Simulation summary

With r²SCAN+rVV10, we obtain for a random mixed crystal of Ru$_{0.367}$Ge$_{0.633}$Te [R3m] (remark: The cell didn't keep the structure that is given, since its atoms moved up to 1.5 Å from their sites, so its values are those of a distorted form) a cell volume per atom of 24.1 Å³ per atom.

With r²SCAN+rVV10, we obtain for LuScS$_2$Cl$_2$ [Pmm2] a ΔE$_{hull}$ of 13 meV/atom, a cohesive energy E$_c$ of 5.33 eV atom⁻¹ and a mass density of 4.08 g/cm^3.

Calculations on the Ti$_6$N (2$\bar{1}$$\bar{1}$1) surface [P$\bar{3}$1m] (terminated by 3 Ti over N) with r2SCAN yield a specific surface energy of 2.12 J/m^2.

Calculations on Co at an interstitial site (Co$_{\mathrm{i}}$) in ZrO$_2$ [Pca2$_1$] with HSE06 yield a (4+/3+) transition level above the valence band of 0.05 eV, a (4+/3+) transition level below the conduction band of 5.46 eV, a (3+/2+) triple donor level above the valence band of 1.82 eV, a (3+/2+) triple donor level below the conduction band of 3.69 eV, a (2+/1+) double donor level above the valence band of 2.65 eV and a (2+/1+) double donor level below the conduction band of 2.86 eV.

With r2SCAN, we obtain for the Sr$_2$Zn$_4$InGe$_3$ (0 0 1) surface [P$\bar{4}$m2] (terminated by Zn over InGe) an E$_{vac}$ − E$_F$ of 3.59 eV.

Calculations on Si-site B neighboring C on the Si site (B$_{\mathrm{Si}}$–C$_{\mathrm{Si}}$) in 4H-SiC with HSE06 (remark: shallow levels aren't counted) yield a highest stable charge state q$_{max}$ of 1 e and a minimum stable charge of -1 e.

With r²SCAN with HSE06 band edges, we obtain for a Na self-interstitial (Na$_{\mathrm{i}}$) in CsNa$_8$B$_{21}$O$_{36}$ [I$\bar{4}$] (defect formation energy minimized over growth conditions) (remark: further charges may be stable) an E$_{form}$ (E$_F$ at midgap) of -0.39 eV.

Calculations on the (121) surface of Sc3Ni4Si4 [Immm] (ending in Ni over Si) with r2SCAN yield an E$_{vac}$ − E$_F$ of 4.20 eV.